DFT-PBEsol predicts that Mn$_4$Pt$_3$ (R3, rhombohedral) (pressure: 10 GPa) (remark: not the ground state; doubtful: the cells may be in different spin or electronic states, so their differences needn't come from the stated change) has a magnetic moment of 0.24 Bohr magnetons per atom.
DFT-PBEsol predicts that Au$_2$Cu$_2$Ni$_5$ (Immm, orthorhombic) (biaxially strained by +2% in the (001) plane, cell otherwise fixed) has a density of states within about 0.2 eV of the Fermi energy of 1.422 states/eV per atom, a spin polarization near E$_F$ of -62.96 %, a highest spin magnetic moment among all atomic sites of 0.380 μ_B and an average in-plane stress (σ$_{xx}$ + σ$_{yy}$)/2 (tensile > 0) of 7.965 GPa.
DFT (LDA) gives AgAuLa$_2$Sn$_4$ (Amm2, orthorhombic) a density of states within about 0.2 eV of the Fermi energy of 0.437 states/eV per atom.
DFT-HSE06 gives PtRu (R-3m) a computed bandgap of 0.00 eV.
optB88-vdW gives C$_9$H$_8$BrNO (P$\bar{1}$, triclinic) (pressure: 4 GPa) a computed bandgap of 2.66 eV.
DFT-PBEsol predicts that GeSc$_2$Se (P3m1, trigonal) has an E$_f$ of -1.21 eV per atom.
DFT (LDA) predicts that KLiTe$_2$Zn (I$\bar{4}$m2, tetragonal) has an elastic constant C$_{33}$ of 53.10 GPa, an elastic constant C$_{44}$ of 9.47 GPa, an isotropic Poisson ratio (VRH) of 0.302, a speed of sound (longitudinal, polycrystalline) of 3.258 km s⁻¹, a polycrystalline transverse sound velocity of 1.734 km s⁻¹ and a Debye temperature from elastic constants of 195.0 K.
evGW0@PBEsol predicts that ordered Al$_2$Te$_{0.5}$Se$_{2.5}$ (C2, monoclinic) has a computed bandgap of 1.85 eV.